Computed values

Compound & Symmetry & Case & Theory & Remark & Result \\
\hline
ScAl & Pm$\bar{3}$m & vanadium diffusing by the vacancy mechanism, on the Sc sublattice, in a pair with one Sc vacancy & DFT-r2SCAN & - & Bader charge on V in the most stable configuration 0.18 e; μ(V) in the lowest-energy state 2.32 μB; ground-state relaxation volume -17.9 Å³; nearest vanadium-aluminum separation in the lowest-energy state 2.75 Å; nearest vanadium-scandium separation in the lowest-energy state 3.28 Å \\
isolated Al adatom on Al(111) with in-surface Ni at a concentration of 1/4 ML & - & - & DFT-PBEsol & the same calculation in r2SCAN+rVV10 missed its lab check on metal adatoms; the adatom is metastable, as it's lower once it enters or rearranges the surface; the adatom is partly embedded, or the surface buckles under it; the clean slab's structure differs between functionals; the added element's arrangement is assumed & adsorption energy relative to the free atom (negative = bound) -4.353 eV \\
aqueous In–Sb oxidation reaction between H$_2$O$_2$ and the In(OH)$_2$(H$_2$O)–SbH$_2$ molecular cluster model of InSb & - & 1 M etchant, +3 explicit H2O, multi-step oxidation & ωB97M-V/SMD//B3LYP-D4 & this method missed its lab check; the change with temperature is unreliable; probably too high, as this functional overestimates saddles with a long O-O bond; the metal has fewer neighbors than in many solids, so may react far more easily than its film; the metal may hold too few waters; ωB97M-V's barriers on metals are below measured ones & free energy of activation ΔG$_{act}$ (80 °C, max. rise from reactants or any prior minimum) 112.4 kJ mol⁻¹; log10 of the Eyring rate constant per bond (s⁻¹) at 80 °C and 1 M etchant -3.8 \\
orthorhombic antipolar HfO$_2$ (space group No. 61, Pbca) containing terbium on 18.8% of its cation sites and charge-balancing oxygen vacancies on 4.69% of its O sites & - & no applied stress, one SQS realization with cell contents Hf$_{26}$Tb$_6$O$_{61}$ & DFT-r2SCAN & not checked against measurements; the polar phase is strongly distorted; a more distorted form of the stress-free antipolar phase is lower & total energy difference with respect to the polar Pca2_1 polymorph 33.6 meV per formula unit \\
bare Si(111), with adatoms and rest atoms (2×2) & - & surface Si atom (bonded to H and 3 Si; 1.3 Å below the adsorbate-free surface's top heavy atom) beside reacted acetylacetone (enol) (split into C5H7O2 (on Si) and H (on Si)), coverage 0.65 per nm² & r2SCAN on r2SCAN+rVV10 geometries & the real surface's full reconstruction is left out; other products may be lower & Si Bader charge (ground state) 0.60 e; Bader charge of Si with the core hole (hole charge included) -0.71 e \\
amorphous ZrO$_2$ on an amorphous Al$_2$O$_3$ substrate & - & O atom (bonded to 3 Al at 1.80 to 1.85 Å; 4.0 Å from the defect's centre; 2.8 Å into the amorphous Al2O3 from the interface) at an O vacancy (charge +2; 0.5 Å into the amorphous Al2O3 from the interface) in a stack & PBEsol ΔSCF on HSE06 geometries & atoms' shifts narrowly missed their lab check; one small model of the interface; includes a wider rearrangement of the stack; includes this model's interface dipole; not converged with the cell's size & E$_B$ − ⟨E$_B$⟩ for O 1s (average taken inside the amorphous ZrO$_2$ without the defect) 1.17 eV; O 1s binding energy shift due to initial-state effects, relative to the line averaged over the interior of the amorphous ZrO$_2$ before the defect is introduced 0.02 eV \\
elementary step C$_2$H$_2$* → CHC* + H* on RuSi(110) (CsCl structure, Ru/Si termination) precovered with 14.4 Si nm⁻² & - & A = 0.97 nm² & harmonic transition-state theory on RPBE//rev-vdW-DF2 & the barrier may be too high, as the path starts above the reactants' lowest state; the surface itself rearranges; the barrier may be too low, as DFT didn't follow the whole path & log10 of the reaction probability per incident gas molecule at 300 °C -5.7 \\
bare CoSi2(111), ending in a Si-Co-Si trilayer & - & surface Si atom (bonded to 3 Co and 3 Si, and to O of the adsorbate; 0.1 Å below the adsorbate-free surface's top heavy atom) beside intact adsorbed Co2(CO)8, coverage 0.91 per nm² & r2SCAN ΔSCF on r2SCAN+rVV10 geometries & its lab check passed, but had no case like this; at best metastable, as a reacted form is lower & Si 2p3/2 BE (vs. E$_F$, one-point calibration to experiment) 99.73 eV; Si 2p3/2 chemical shift referenced to the substrate's own Si 2p3/2 line 0.34 eV; Si 2p3/2 core-level shift excluding final-state screening, relative to the same line of the substrate 0.31 eV; relaxation contribution to the Si 2p3/2 chemical shift with respect to the substrate peak 0.03 eV \\
amorphous Ga-Zn oxide (Ga:Zn = 1:5) & - & O atom (bonded to 1 Ga and 3 Zn; 3.02 Å from the defect) at interstitial H (charge +1; as a hydroxyl; nearest metals Zn at 2.4 Å, Zn at 2.5 Å, Zn at 2.5 Å, Zn at 2.6 Å and Zn at 2.8 Å) & HSE06 on r2SCAN geometries & such values missed their lab check; a learned potential made the glass; includes a lasting rearrangement of the glass; the sign means little, as η is near 1 & ¹⁷O C_Q -2.72 MHz \\
amorphous Si$_2$N$_2$O with NH$_2$, OH and NH surface densities of 1.7, 3.4 and 3.4 nm⁻², respectively & - & etch step (*NH)2(*O)Si(OH) + HCl(g) → (*NH)2(*O)SiCl + H2O(g) (HCl replacing OH), cleavage of the 1.62 Å bond of the Si initially coordinated by O at 1.62 and 1.66 Å and N at 1.70 and 1.73 Å, cell area 1.18 nm² & rev-vdW-DF2//r2SCAN+rVV10 & r2SCAN+rVV10 missed its lab check on barriers; a proton is already shared or passed in the adsorbed state; its edge-sharing tetrahedra may be unusually reactive; one patch of a glass that a learned potential made; one site of one small amorphous model; the surface is metastable, as it has a lower form & forward barrier from the adsorbed state 1.57 eV \\
m-HfO$_2$ & - & Co incorporated on the Hf sublattice (CoHf), q = -2, 3 unpaired e⁻, directional avg., excl. free-carrier scattering & PBEsol (partly with r2SCAN force constants) + T-matrix and Boltzmann transport & the same calculation in r2SCAN missed its lab check on dopants that give free carriers; the defect's scattering is probably a little low; leaves out scattering by the defect's spin or reorientation; the host's anharmonic force constants fit less well than usual & lattice thermal conductivity (LTC) with 1 × 10^17 defects/cm^3 at T = 300 K 13.1 W m-1 K-1; lattice thermal conductivity (LTC) with 1 × 10^18 defects/cm^3 at T = 300 K 13.1 W m-1 K-1; phonon thermal conductivity at 300 K and a defect density of 1 × 10¹⁹ cm⁻³ 12.9 W m-1 K-1; lattice heat conductivity for 1 × 10²⁰ defects per cubic centimetre at 300 K 11.0 W m-1 K-1; lattice thermal conductivity at 300 K for a defect concentration of 1 × 10²¹ cm⁻³ 6.11 W m-1 K-1 \\
Al at the coincidence interface of Cu(111) with two sheets of 2H-MoS2 & - & one solute per 1.04 nm² of interface, lattice-matched at 19:12 surface cells with a 6.6° twist, mismatch strain of -0.2% and -0.2% taken up by MoS$_2$ & rev-vdW-DF2 & the same calculation in r2SCAN missed its lab check; an idealized interface, with no sites tried inside the MoS2 & solute-induced change in the work of separation per solute atom in the Rice-Wang model, solute on the Cu side after fracture (negative = embrittling) -0.19 eV \\
protolytic elimination of HF from RuF₅ + H₂O₂ to form Ru(OOH)F₄ in the gas phase & - & - & ωB97M-V//ωB97X-D3(BJ) (ωB97X-V for some structures) & - & Eckart transmission coefficient for the highest-energy transition state at 100 °C 1; Eckart transmission coefficient for the highest-energy transition state at 200 °C 1; Eckart transmission coefficient for the highest-energy transition state at 300 °C 1; Eckart transmission coefficient for the highest-energy transition state at 400 °C 1 \\
Q³ α-cristobalite SiO$_2$(101) surface (4.9 SiOH nm⁻²) & - & band of the Si-O stretch of OH bonded to Si (mixed with the motion of the slab's own bonds; 2 modes per cell) at the reacting site after the step O-H* + Si(nPr)Cl3 → O-Si(nPr)Cl2* + HCl, simulation cell of 1.6 nm² & DFT-PBEsol & such values missed their lab check in r2SCAN+rVV10; the product may have lower forms & intensity-weighted mean harmonic frequency 959 cm^-1 \\
In-Zn-O in the amorphous phase (In:Zn at. ratio 5:1) & - & O atom (bonded to 4 In; 3.97 Å from the defect) at interstitial H (charge -1; as a hydroxyl; nearest metals Zn at 2.5 Å, In at 2.7 Å, In at 2.9 Å, In at 2.9 Å and In at 3.1 Å) & DFT-r2SCAN & not checked against measurements; a learned potential made the glass; it may ionize in a larger cell; metals trap two of the electrons, and in HSE06 such forms are almost never as stable as charge +1; includes a lasting rearrangement of the glass; without the cell's charged background, about 0.2 eV higher per unit of positive charge; with the core hole its sign may differ & initial-state O 1s core-level binding energy shift relative to the O average in the defect-free film 0.04 eV; defect-induced initial-state shift in the O 1s binding energy of the same atom 0.20 eV \\
bare Si0.5Ge0.5(100), with buckled dimers (p(2×2)) & - & surface Si atom (bonded to Si and 2 Ge, and to I of the adsorbate; 0.7 Å below the adsorbate-free surface's top heavy atom) beside intact adsorbed SiH2I2, coverage 0.82 per nm² & r2SCAN+rVV10 & one random arrangement of the alloy; at best metastable, as a reacted form is lower & Si–Si bond length 2.34 Å; minimum bond distance r$_{min}$(Si–Ge) 2.39 Å; largest bonded Si–Ge distance 2.51 Å; interatomic distance of the Si-I bond (substrate to adsorbate) 2.84 Å \\
amorphous 4:1:1 indium-gallium-zinc oxide & - & O atom (bonded to 1 In and 2 Ga; 2.47 Å from the defect) at an O vacancy with one H 4.2 Å away (charge -1; as H on metal; the missing O was bonded to 1 In and 2 Ga; the metals nearest to the vacant site are Zn at 1.7 Å, In at 1.8 Å, In at 2.3 Å, In at 2.4 Å and Ga at 3.5 Å) & DFT-r2SCAN & not checked against measurements; a learned potential made the glass; metals trap two of the electrons, and in HSE06 such forms are almost never as stable as charge +1; without the cell's charged background, about 0.2 eV higher per unit of positive charge; with the core hole its sign may differ & initial-state O 1s core-level binding energy shift relative to the O average in the defect-free film 0.17 eV; defect-induced initial-state shift in the O 1s binding energy of the same atom 0.03 eV \\
ZnO & - & Ag incorporated on the Zn sublattice complexed with Si incorporated on the Zn sublattice (AgZn–SiZn), charge +2, spin 1/2, about C1 symmetry, nucleus: Ag with 3 O at 2.06 to 2.13 Å, part of the defect and with the most spin & DFT-HSE06 & transition-metal guests' couplings missed their lab check; the orbital term is left out, and may be large & ¹⁰⁷Ag HFC tensor eigenvalue with the smallest absolute value 67.2 MHz; second-strongest principal component of the silver-107 hyperfine interaction 71.5 MHz; principal ¹⁰⁷Ag hyperfine coupling constant of largest magnitude 152 MHz; core-polarisation contribution to the isotropic ¹⁰⁷Ag hyperfine constant 15.7 MHz \\
solid Al(acac)3 & - & molecular crystal, space group P21/c, 4 formula units per primitive cell & PBE0-D4//rev-vdW-DF2 & the same calculation in rev-vdW-DF2 missed its lab check on differences between like compounds; melting and decomposition are ignored; this method overstates metal-organics' vapor pressures, on average over tenfold & common logarithm of the equilibrium vapor pressure in Pa at 25 °C -1.5; common logarithm of the equilibrium vapor pressure in Pa at 75 °C 1.5; common logarithm of the equilibrium vapor pressure in Pa at 125 °C 3.8; common logarithm of the equilibrium vapor pressure in Pa at 175 °C 5.5 \\
dissociation of adsorbed (CH₃)₂NNH₂ into adsorbed N(CH₃)₂ and NH₂ on Ru(0001) with 1.9 cyclopentadienyl (Cp) per nm² already adsorbed & - & 1.59 nm² cell & harmonic transition-state theory on optB88-vdW//rev-vdW-DF2 & the same calculation in rev-vdW-DF2 missed its lab check on clean surfaces' barriers; any barrier to entering the layer is left out; may be too fast, as any rise to the separated fragments isn't counted & log10(reaction probability per collision from the gas) at 300 °C, site blocking by the layer ignored 0.0 \\
GaN & - & S incorporated on the N sublattice complexed with a vacant Ga site (SN–VGa), energetically preferred configuration in each charge state & DFT-HSE06 & the spin is unsure; not checked against measurements & lowest eigenvalue of the elastic dipole tensor in charge state +1, with the Fermi level at the VBM (positive for lattice expansion) 7.1 eV; intermediate principal component of the defect elastic dipole in charge state +1, Fermi energy at the valence-band maximum, positive for a defect that expands the host 16.2 eV; largest principal value of the elastic dipole tensor in charge state +1 with the Fermi level at the VBM (positive for lattice expansion) 16.2 eV \\
AlAs & - & Ti incorporated on the Al sublattice (TiAl), total magnetic moment 1 μB for q = 0 and 2 μB for q = -1 & DFT-HSE06 & such energies were too low in their lab check & vertical emission energy for recombination of a conduction band electron with the defect in charge state 0 0.27 eV; Franck-Condon photoionization energy for electron release from charge -1 0.54 eV; vertical emission energy for radiative capture of a hole by the defect in charge state -1 1.55 eV; E$_{opt}$ (vertical), hole photoionization to the valence band from charge 0 1.81 eV \\
atomic I adsorbed on Ir(111) precovered with 4.8 I per nm² & - & 1.03 nm² cell & rev-vdW-DF2 & this method missed its lab check on clean surfaces & surface binding energy of the adsorbate, E$_b$ (negative if bound) -2.37 eV; change in E$_{ads}$ with respect to the pristine surface (positive = less strongly bound) 0.76 eV \\
2H-MoS$_2$ & P6$_3$/mmc & N incorporated on the S sublattice complexed with Re incorporated on the Mo sublattice (NS–ReMo), 2H polytype, at the measured lattice, charge 0, atom: Re with 1 N at 2.02 Å and 5 S at 2.39 to 2.40 Å, part of the defect & DFT-r2SCAN & - & net Bader charge on Re in the ground state 1.13 e \\
prereaction complex for gas-phase formation of VO(NH$_2$NH)Cl$_2$ and HCl from VOCl$_3$ and N$_2$H$_4$ by protonolysis & - & multiplicity = 1 & ωB97X-D3(BJ) & - & H-Cl internuclear distance for the bond formed in going from reactants to products 2.52 Å; Mayer bond order for the hydrogen–chlorine bond established in the course of the reaction 0.04 \\
Ni(111) bearing 1.2 terrace I per nm² & - & etch step *NiI + *I → NiI2(g) (the Ni is an adatom, and takes I from the terrace), cell area 0.83 nm² & r2SCAN+rVV10 & not checked against measurements & reaction energy to the adsorbed products, before desorption -0.19 eV \\
solid Hf(C8H16NO)4 (C8H16NO has SMILES CC(C)N=C([O-])C(C)(C)C) & - & molecular crystal, space group Cc, 2 formula units per primitive cell, hypothetical packing copied from the Zr analogue & r2SCAN-D4//rev-vdW-DF2 & the same calculation in rev-vdW-DF2 missed its lab check on differences between like compounds & electronic sublimation energy (no vibrational corrections) 135.3 kJ mol⁻¹; enthalpy change on sublimation at 298 K 131.8 kJ mol⁻¹; ΔE$_{disp}$ (D4 part of the static sublimation energy) 104.3 kJ mol⁻¹ \\
interstitial Ni in amorphous AlN & - & charge q = -1, E$_F$ − E$_{VBM}$ = E$_g$/2, mean of the per-cell minimum-energy sites & DFT-r2SCAN & not checked against measurements; a learned potential made the glass; charge or spin leaves the guest in some cells & solution energy referenced to bulk Ni 2.02 eV; solution energy (atomic Ni reference) -2.57 eV \\
monoclinic ZrO2 & P21/c & La on Zr's site next to Ta on Zr's site, charge 0, atom: O with 1 Ta at 1.94 Å, 1 Zr at 2.12 Å and 1 La at 2.45 Å, 1.9 Å from the defect & HSE06 ΔSCF on r2SCAN geometries & such values missed their lab check & O 1s XPS chemical shift vs. the equivalent site in the defect-free crystal 0.09 eV; O 1s core-level binding energy shift relative to the average over O sites in the perfect crystal -0.16 eV \\
InGaZnO$_4$ & P2/m & Hf incorporated on the In sublattice complexed with F at an interstitial site (Hf$_\text{In}$–F$_\text{i}$), cation-ordered model, 6-fold O-coordinated In site, mean neighbour distance 2.19 Å, spin moment 1 μB at charge +1 and 0 μB at charge 0, higher-energy local minimum at charge +1 & HISS & such values missed their lab check & energy released on relaxing charge state +1 from the equilibrium geometry of charge state 0 to its own 1.32 eV; energy released on relaxing charge state 0 from the equilibrium geometry of charge state +1 to its own 2.44 eV \\
hexagonal 2H-MoS$_2$ (P63/mmc) with Mo sites 4.17% occupied by Sn (7.7×10²⁰ dopants/cm³) & - & no SOC, bulk layered, periodic neutral dopants at the undoped r2SCAN+rVV10 lattice constants, mm2 site & r2SCAN on r2SCAN+rVV10 geometries & not checked against measurements & theoretical host bandgap before doping 1.030 eV \\
H$_2$PO$_4$⁻-induced splitting of the Si–N bond of the water-solvated silicon nitride cluster Si(OH)F$_2$-NHSiH$_3$ & - & 3 extra explicit H2O, [etchant] = 1 M, associative pathway & ωB97M-V/SMD//B3LYP-D4 & this method missed its lab check & electronic energy change on forming the reactant complex from the isolated reactants -52.9 kJ mol⁻¹; ΔE$_{elec}$ of TS1 (Si-O formation) vs. separated reactants -59.2 kJ mol⁻¹; ΔE$_{elec}$ of the first intermediate (adduct) vs. separated reactants -70.3 kJ mol⁻¹; electronic energy of the hydrogen-transfer transition state (TS2) referenced to the infinitely separated reactants -45.3 kJ mol⁻¹; relative electronic energy of the second intermediate (adduct, separated reactants set to zero) -75.3 kJ mol⁻¹; electronic energy of the third saddle point (Si-N breaking) relative to the separated-reactant limit -60.0 kJ mol⁻¹ \\